Computed values

* aqueous-phase Al–N bond scission by HF + H₃O⁺ in the AlN model cluster AlCl₂(H₂O)-NHAl(OH)₂(H₂O), microsolvated by 3 additional H2O, c(preassociated etchant) = 1 mol/L, entering ligand first adds to the metal center: ωB97M-V/SMD//B3LYP-D4 (remark: this method missed its lab check; includes the metal's uptake of water; the metal may hold too few waters; forms with a further bridge, which can be much lower, were left out) G(reactant complex) − G(separated reactants) at 25 °C -63.2 kJ mol⁻¹, relative Gibbs energy of TS1 (Al-F formation, 25 °C, separated reactants taken as zero) -47.2 kJ mol⁻¹, ΔG(separated reactants → intermediate) at 25 °C, with the bond still intact and a new ligand other than water on the metal -94.4 kJ mol⁻¹, Gibbs free energy of TS2 (Al–N bond cleavage) relative to the separated reactants at 25 °C -35.1 kJ mol⁻¹, Gibbs free energy of the product complex relative to the separated reactants at 25 °C -141.5 kJ mol⁻¹
* bond-breaking step that turns adsorbed Hf(CH₃) into adsorbed Hf(CH₂) plus hydrogen adatom on Hf/N-terminated HfN(100): rev-vdW-DF2 (remark: the barrier may be too low, as DFT didn't follow the whole path) length of the breaking C-H bond in the transition state 1.46 Å, magnitude of the TS imaginary frequency with the slab atoms held fixed 1130 cm^-1, net QTAIM charge on the adsorbate in the transition state -0.18 e, ZPE correction to Ea,fwd -0.13 eV
* cubic RuTi intermetallic in Pm3̄m, vacancy-mediated germanium diffusion, Ti-site substitutional–vacancy pair, vacancy also on the Ti site: RPBE on r2SCAN geometries (remark: the same calculation in r2SCAN missed its lab check; an upper bound) activation energy for diffusion with a frozen-in vacancy concentration 2.49 eV
* corundum (alumina), carbon–calcium complex (C_Al–Ca_Al), charge +1, spin 1/2, about C1 symmetry, nucleus: O with 4 Al at 1.87 to 2.04 Å, 2.74 Å from the atom with the most spin: DD-PBE0 on HSE06 geometries (remark: a lower, rearranged state exists) a_iso(¹⁷O) -6.26 MHz, ¹⁷O dipolar hyperfine coupling T (A∥ = a_iso + 2T) -5.01 MHz, ¹⁷O quadrupolar coupling constant CQ 1.66 MHz, spin-up minus spin-down electron count in the atom's Voronoi cell 0.026 electrons
* glassy GeSe, reaction Ge-Se + HCl → Ge-Cl + H-Se of one molecule with one Ge-Se bond, for one 2.55 Å Ge–Se bond chosen for its low-energy transition state, attacked Ge coordinated by 2 Se, leaving Se by 2 Ge, Ge–Se–Ge angle 107°: PBE0-D3(BJ) on r2SCAN+rVV10 geometries (remark: not checked against measurements; a learned potential made the glass) ΔE(free molecule + empty glass → pre-reaction complex) 0.05 eV
* cubic WN (tungsten mononitride) in Pm3̄m, antimony interstitial: PBEsol on r2SCAN geometries (remark: not checked against measurements; it pushes an atom of W off its site) heat of solution of Sb from bulk antimony 5.13 eV
* W(OH)₂Cl₃ + H₂O → W(OH)₃Cl₂ + HCl TS (protolysis, gas phase), on the doublet potential energy surface: ωB97X-D3(BJ) imag. freq. (abs. value) 386 cm^-1, net charge of the first reactant fragment from Hirshfeld population analysis -0.02 e, spin density summed over the first reactant's atoms 0.99
* m-phase HfO₂ (P21/c) containing aluminum at 6.25% and tantalum at 6.25% of all cations, epitaxially strained to the (001) plane of the polar phase at +2% biaxial strain, in its own lowest-energy orientation, single Hf₂₈Al₂Ta₂O₆₄ SQS: r2SCAN+rVV10 average bond length lav of Al 1.943 Å, average bond length lav of Hf 2.117 Å
* atomic N adsorbed on bare IrO2(110), coverage 0.83 per nm²: r2SCAN+rVV10 (remark: the thin slab distorts; at best metastable, as a reacted form is lower in r2SCAN+rVV10; a bond of the surface opens) Q_Bader(adsorbate), net 0.03 e, change in work function on adsorption (ΔΦ) -0.09 eV, magnitude of the net Hirshfeld spin moment on the adsorbate 0.00 μB
* Co in P63/mmc, step along [-12-10] (that of faces tilted towards (0001)) on the (10-11) surface, unreconstructed, terrace ending in a close pair of planes, one layer high, from the vicinal (20-23) surface with terraces 10.0 Å wide, second lowest-energy edge termination in PBEsol, whose least coordinated atom is Co with 7 neighbours: RPBE on rescaled PBEsol geometries (remark: such dipoles came out smaller than the few measured ones) step dipole moment per repeat unit (positive when it reduces the work function) 0.102 D
* amorphous In-Ga-Zn oxide (In:Ga:Zn = 5:1:6), In atom (with a share of the trapped electrons; neighbours O at 2.08, 2.20, 2.24 and 2.25 Å; nearest metal Zn at 2.71 Å; 2.08 Å from the defect) at an O vacancy (charge 0; the missing O was bonded to 3 In and 1 Zn; nearest metals Zn at 1.6 Å, In at 2.1 Å, In at 2.3 Å, In at 2.8 Å and In at 2.9 Å): r2SCAN ΔSCF (remark: not checked against measurements; a learned potential made the glass) ΔEB(In 3d) with respect to the pristine-film In average -0.54 eV
* In atom inserted into amorphous Ta₃N₅, charge q = +3, EF − E_VBM = Eg/2, mean of the per-cell minimum-energy sites: r2SCAN (remark: not checked against measurements; a learned potential made the glass) incorporation energy with respect to bulk In -1.39 eV, solution energy relative to a free indium atom -3.79 eV
* *RuOF₄ → *RuF₄ + *O on Ru(0001) predosed with aluminum to 13.8 atoms nm⁻², cell cross-section 1.02 nm^2: r2SCAN+rVV10//rev-vdW-DF2 (remark: the same calculation in rev-vdW-DF2 missed its lab check on clean surfaces' barriers; no saddle, as the path falls straight to the products; further bonds break past the saddle; the top lies below the separated reactants or products) energy of the highest point on the proposed path relative to the gas-phase reactant -8.89 eV
* α-cristobalite SiO2(101) with 4.9 single silanols per nm², reaction O-WF5* + BH3 → O-WHF4* + BH2F (ligand swap with a co-reactant; following O-H* + WF6 → O-WF5* + HF; the grafted W is bonded to one O of the surface), 1.63 nm² cell: r2SCAN+rVV10 (remark: not checked against measurements; a higher saddle may lie on the way; a lower path may exist) transition-state energy relative to the adsorbed state 0.85 eV, apparent barrier referenced to separated reactants -0.07 eV, reverse barrier relative to an intermediate state 0.49 eV, overall kinetic barrier for reaction and desorption (largest cumulative climb between any state and a later one) 1.14 eV
* orthorhombic (Pca2_1) Hf₀.₅Zr₀.₅O₂(111) ferroelectric capacitor with Ru(0001) electrodes at zero bias, 6 cation planes thick, ordered alloy, hcp Ru strained to fit the film, abrupt single-domain model, polarization counted from cubic fluorite, with Pt in place of the metal of the electrode's first plane at its top interface: LDA on r2SCAN+rVV10 geometries (remark: not checked against measurements) change in mean electron barrier of both interfaces on polarization reversal (Pup − P_down) -0.21 eV, ΔE (Pup state minus P_down state) -0.47 J/m^2
* aminated monoclinic HfO₂(001) (bridging NH₂: 3.8 nm⁻², bridging OH: 3.8 nm⁻²), surface O atom (bonded to 2 Hf, and to Mo of the adsorbate; 0.1 Å below the adsorbate-free surface's top heavy atom) beside intact adsorbed MoF6, adsorbed at an areal density of 0.95/nm²: HSE06 ΔSCF on r2SCAN+rVV10 geometries (remark: its lab check passed, but had no case like this; the surface is metastable, as it has a lower form; at best metastable, as a reacted form is lower; less sure, as electrons probably drifted into a level that the hole pulls down) O 1s binding energy (referenced to the vacuum level of the adsorbate-free surface, calibrated to one measured line) 536.13 eV, O 1s binding energy shift relative to the substrate peak 1.44 eV